Simulation summary

Task: estimate the r²SCAN result for ordered CaNi₂Sb₀.₅As₁.₅ in P4̄m2, no. 115.
Answer: unscreened plasma energy of the conduction electrons 3.88 eV, minimum unscreened ħω_p over polarizations 3.31 eV, energy of the lowest plasmon mode 15.74 eV, LSPR quality factor −ε′/ε″ (λ = 633 nm) 0.40, opaque-surface solar absorptance α_sol 43 % and visible light transmission (VLT) through a 10 nm film 48 %

Task: estimate the r²SCAN result for TaPd5Al2 in I4/mmm.
Answer: unscreened plasma energy of the conduction electrons 3.52 eV, minimum unscreened ħω_p over polarizations 2.33 eV, opaque-surface solar absorptance α_sol 44 %, visible light transmission (VLT) through a 10 nm film 12 %, spectral width of the indefinite-permittivity range 0.03 eV and average interband ε₂ between 800 and 2500 nm 24

Q: What does r²SCAN give for Cu₅Zn in Cmmm, no. 65?
A: The unscreened plasma energy of the conduction electrons is 8.99 eV, the minimum unscreened ħω_p over polarizations is 8.80 eV, the energy of the lowest plasmon mode is 10.42 eV, the LSPR quality factor −ε′/ε″ (λ = 633 nm) is 3.3, the opaque-surface solar absorptance α_sol is 17 % and the visible light transmission (VLT) through a 10 nm film is 47 %.

Q: What does r²SCAN give for YPd₄In₂Ga in R3̄m, no. 166?
A: The unscreened plasma energy of the conduction electrons is 5.59 eV, the minimum unscreened ħω_p over polarizations is 4.93 eV, the energy of the lowest plasmon mode is 12.31 eV, the LSPR quality factor −ε′/ε″ (λ = 633 nm) is 0.55, the opaque-surface solar absorptance α_sol is 36 % and the visible light transmission (VLT) through a 10 nm film is 41 %.

Q: What does r²SCAN give for Fe₅Pt in P4/mmm, no. 123?
A: The unscreened plasma energy of the conduction electrons is 5.81 eV, the minimum unscreened ħω_p over polarizations is 5.70 eV, the LSPR quality factor −ε′/ε″ (λ = 633 nm) is 0.24, the opaque-surface solar absorptance α_sol is 36 %, the visible light transmission (VLT) through a 10 nm film is 23 % and the average interband ε₂ between 800 and 2500 nm is 32.

Q: What does r²SCAN give for YZrZn in Cmcm, no. 63?
A: The unscreened plasma energy of the conduction electrons is 3.43 eV, the minimum unscreened ħω_p over polarizations is 2.93 eV, the energy of the lowest plasmon mode is 14.07 eV, the opaque-surface solar absorptance α_sol is 43 %, the visible light transmission (VLT) through a 10 nm film is 21 % and the spectral width of the indefinite-permittivity range is 0.00 eV.

Q: What does r²SCAN give for PtSi₂ in Cmce, no. 64?
A: The unscreened plasma energy of the conduction electrons is 4.38 eV, the minimum unscreened ħω_p over polarizations is 3.44 eV, the energy of the lowest plasmon mode is 20.92 eV, the opaque-surface solar absorptance α_sol is 48 %, the visible light transmission (VLT) through a 10 nm film is 30 % and the spectral width of the indefinite-permittivity range is 0.00 eV.

Q: What does r²SCAN give for Hf₂Ni₂Sn in Cmmm, no. 65?
A: The unscreened plasma energy of the conduction electrons is 4.55 eV, the minimum unscreened ħω_p over polarizations is 2.69 eV, the energy of the lowest plasmon mode is 17.00 eV, the opaque-surface solar absorptance α_sol is 45 %, the visible light transmission (VLT) through a 10 nm film is 28 % and the spectral width of the indefinite-permittivity range is 0.00 eV.

Task: estimate the r²SCAN result for Y2Al3Si4 in Cmce.
Answer: unscreened plasma energy of the conduction electrons 3.59 eV, minimum unscreened ħω_p over polarizations 2.08 eV, energy of the lowest plasmon mode 15.90 eV, opaque-surface solar absorptance α_sol 36 %, visible light transmission (VLT) through a 10 nm film 12 % and spectral width of the indefinite-permittivity range 0.00 eV

Q: What does r²SCAN give for BaTiCuAs₂ in I4̄m2, no. 119?
A: The unscreened plasma energy of the conduction electrons is 2.15 eV, the minimum unscreened ħω_p over polarizations is 1.49 eV, the energy of the lowest plasmon mode is 11.94 eV, the opaque-surface solar absorptance α_sol is 66 %, the visible light transmission (VLT) through a 10 nm film is 41 % and the spectral width of the indefinite-permittivity range is 0.00 eV.

Q: What does r²SCAN give for La₂AgAl₄Ge₃ in P4̄m2, no. 115?
A: The unscreened plasma energy of the conduction electrons is 3.93 eV, the minimum unscreened ħω_p over polarizations is 3.71 eV, the energy of the lowest plasmon mode is 14.08 eV, the LSPR quality factor −ε′/ε″ (λ = 633 nm) is 0.37, the opaque-surface solar absorptance α_sol is 35 % and the visible light transmission (VLT) through a 10 nm film is 22 %.

Task: estimate the r²SCAN result for ordered Ta₂Ge₀.₅Si₀.₅C in P6̄m2, no. 187.
Answer: unscreened plasma energy of the conduction electrons 4.57 eV, minimum unscreened ħω_p over polarizations 4.39 eV, energy of the lowest plasmon mode 21.37 eV, opaque-surface solar absorptance α_sol 43 %, visible light transmission (VLT) through a 10 nm film 18 % and spectral width of the indefinite-permittivity range 0.00 eV

Q: What does r²SCAN give for PdSc₆S₄ in Cmcm, no. 63?
A: The unscreened plasma energy of the conduction electrons is 2.51 eV, the minimum unscreened ħω_p over polarizations is 1.89 eV, the energy of the lowest plasmon mode is 12.42 eV, the LSPR quality factor −ε′/ε″ (λ = 633 nm) is 0.51, the opaque-surface solar absorptance α_sol is 44 % and the visible light transmission (VLT) through a 10 nm film is 48 %.

Q: What does r²SCAN give for Sc₄IrZn in F4̄3m, no. 216?
A: The unscreened plasma energy of the conduction electrons is 1.46 eV, the energy of the lowest plasmon mode is 12.82 eV, the opaque-surface solar absorptance α_sol is 43 %, the visible light transmission (VLT) through a 10 nm film is 18 % and the average interband ε₂ between 800 and 2500 nm is 36.

Q: What does r²SCAN give for Zr₃Pt₁₂Ga in P4/mmm, no. 123?
A: The unscreened plasma energy of the conduction electrons is 2.51 eV, the minimum unscreened ħω_p over polarizations is 2.29 eV, the energy of the lowest plasmon mode is 13.05 eV, the opaque-surface solar absorptance α_sol is 43 %, the visible light transmission (VLT) through a 10 nm film is 13 % and the spectral width of the indefinite-permittivity range is 0.00 eV.

Task: estimate the r²SCAN result for In8IrO8 in Fm-3m.
Answer: unscreened plasma energy of the conduction electrons 1.01 eV, energy of the lowest plasmon mode 13.57 eV, opaque-surface solar absorptance α_sol 78 %, visible light transmission (VLT) through a 10 nm film 81 % and average interband ε₂ between 800 and 2500 nm 4.8